First-principles data

Calculations on the zinc silicide Zn2Si (Fm-3m) (ε_biax = -1% in the (001) plane) with HSE12s yield a mean atomic volume of 17.2 A^3/atom.
With r2SCAN, we obtain for CuMn2As2O8 (P-1) a mean atomic volume of 12.6 A^3/atom.
Calculations on BiSbTe3 (Cm) with r²SCAN+D3(BJ) yield a mean atomic volume of 34.3 A^3/atom.
Calculations on CsAlTe2 (C2/c) with AM05 yield a mean atomic volume of 42.2 A^3/atom.